Calculations on ordered LaTa<sub>0.5</sub>Nb<sub>0.5</sub>N<sub>2</sub>O [Pm] with B3LYP yield a calculated band gap of 2.52 eV.
Calculations on Co<sub>2</sub>Fe<sub>9</sub>Pd [P4/mmm] with DFT-PBEsol yield a net magnetic moment of 2.23 μB per atom.